NbAu6Ga (space group P4/mmm)
functional: PBEsol
c$_{33}$: 168.1 GPa
c$_{44}$: 31.57 GPa
Voigt-Reuss-Hill Poisson ratio ν$_{VRH}$: 0.465
longitudinal acoustic velocity (polycrystalline average): 3.299 km s⁻¹
shear sound speed (polycrystalline): 0.846 km s⁻¹
Debye temperature from elastic wave velocities: 111.8 K

InGaAl₂Sb₄ (space group Cm)
functional: r²SCAN
ΔH$_{f}$: -0.24 eV atom⁻¹

MgCu$_{2}$In$_{2}$S$_{5}$ (space group Cm), +3% (010) biaxial strain
functional: r²SCAN
average volume per atom: 22.3 Å3/atom

MgZn2Se3 (space group Pmn21), on the lattice of MgZn2S3
functional: DD-PBE0
calculated band gap: 3.49 eV

MgYAgAu (space group I4/mmm)
functional: HSE06
average volume per atom: 21.0 Å3/atom

Be$_{2}$CdZnSe$_{2}$S$_{2}$ (space group C2)
functional: r²SCAN
static relative permittivity: 8.9

Hf$_{2}$N (space group R$\bar{3}$m)
functional: r²SCAN
remark: without LO-TO splitting
highest optical phonon frequency at Γ: 548 cm^-1

SnZn₂SiSb₂P₂ (space group P1)
functional: HSE06
calculated band gap: 1.23 eV